Task: estimate the r²SCAN-L result for a neutral tantalum vacancy (site 1 of 3) in cubic ordered Ta0.4375Nb0.5625 in Pm-3m, No. 221 (32-atom host supercell, Nb-rich regime) (remark: doubtful: it includes the strain energy of another functional's geometry).
Answer: defect formation enthalpy ΔH_f 2.4 eV

Task: estimate the AM05 result for TlCrC2O6 in R-3.
Answer: maximum local spin moment 2.855 μ_B

Q: What does PET-MAD-S 1.6 (machine-learned potential) give for tetragonal LuNb4Sc3Si4 in I4mm, No. 107?
A: The enthalpy of formation is -0.7 eV/atom.

Q: What does PBEsol give for orthorhombic Ag3Pd3Sn2 in Pmm2, No. 25?
A: The density of states within about 0.4 eV of the Fermi energy is 0.398 states/eV per atom.